{"formula": "Cu4La3Pt2", "case": "(001) slab, ~8 Å thick ({10-11} of the parent hexagonal lattice)", "xc": "DFT-r2SCAN", "WF [eV]": 3.17}
{"formula": "CuGaIrZn", "case": "(100) slab, approx. thickness 10 Å, Au instead of the outermost Cu", "xc": "HSEsol", "WF [eV]": 4.70}
{"formula": "InAlAsSb", "sg": "Pmmn", "case": "(100) surface, 17.5 Å film", "xc": "GAM", "WF [eV]": 3.87}
{"formula": "Sb5Se5S2", "sg": "C2/m", "case": "(100) surface, 19.7 Å film", "xc": "DFT-HSE06", "WF [eV]": 4.39}
{"formula": "Fe2IrRh6 (001)", "sg": "No. 12", "case": "19.3 Å thick", "xc": "r2SCAN+rVV10", "WF [eV]": 5.07}
{"formula": "Cs2NbCl4I2", "sg": "I4/mmm", "case": "(100) surface, 3.9 Å film", "xc": "DFT-PBEsol", "WF [eV]": 4.13}
{"formula": "CaGa2Sn (100)", "sg": "No. 62", "case": "10.7 Å thick", "xc": "v2-sregTM", "WF [eV]": 3.72}
{"formula": "CaMgY2 (110)", "sg": "No. 123", "case": "10.6 Å thick", "xc": "rev-vdW-DF2", "WF [eV]": 3.20}
{"formula": "GaTiZn (11-20)", "sg": "No. 194", "case": "8.4 Å thick", "xc": "DFT-PBEsol", "WF [eV]": 4.60}
{"formula": "AlPd2 (001)", "sg": "No. 62", "case": "11.7 Å thick", "xc": "mTASK", "WF [eV]": 3.95}
{"formula": "Sr3As2 (strontium arsenide)", "sg": "No. 71", "case": "(100)-oriented surface, 9.1 Å thick", "xc": "DFT-PBEsol", "WF [eV]": 2.92}
{"formula": "Au2CuTi (110)", "sg": "No. 123", "case": "8.4 Å thick", "xc": "DFT-PBEsol", "WF [eV]": 4.62}
{"formula": "Mn2NbS6", "sg": "No. 12", "case": "2D sheet, 2L", "xc": "HSE06+D3(BJ)", "WF [eV]": 5.44}
{"formula": "Au4In (100)", "sg": "No. 87", "case": "6.6 Å thick", "xc": "r2SCAN+D3(BJ)", "WF [eV]": 4.67}
{"formula": "As2HfNi (001)", "sg": "No. 62", "case": "13.0 Å thick", "xc": "optB88-vdW", "WF [eV]": 4.81}
{"formula": "Ag3Cu2 (101)", "sg": "No. 123", "case": "11.1 Å thick", "xc": "r2SCAN+SOC", "WF [eV]": 4.24}
{"formula": "AuLaPdSn2 (010)", "sg": "No. 11", "case": "9.2 Å thick", "xc": "DFT-r2SCAN", "WF [eV]": 4.14}
{"formula": "Co3Ga", "sg": "I4/mmm", "case": "(100) surface, 3.6 Å film", "xc": "DFT-HSE06", "WF [eV]": 4.25}
{"formula": "L10 PtV (101)", "case": "11.0 Å thick", "xc": "r2SCAN+D3(BJ)-ATM", "WF [eV]": 5.06}
{"formula": "Al3Cu2Ni2 (11-20)", "sg": "No. 160", "case": "4.0 Å thick", "xc": "DFT-r2SCAN", "WF [eV]": 4.43}
{"formula": "Ge3LaNi (100)", "sg": "No. 107", "case": "4.4 Å thick", "xc": "DFT-PBEsol", "WF [eV]": 4.24}
{"formula": "AlInScY (110)", "sg": "No. 216", "case": "5.0 Å thick", "xc": "DFT-HSE06", "WF [eV]": 3.43}
{"formula": "rutile vanadium dioxide (100)", "sg": "No. 136", "case": "4.5 Å thick", "lab value": "VO2 (P21/c): work function 4.81 eV", "xc": "PBEsol+U", "WF [eV]": 5.75}
{"formula": "BaRh2Zn (11-20)", "sg": "No. 160", "case": "10.9 Å thick", "xc": "rev-vdW-DF2", "WF [eV]": 3.37}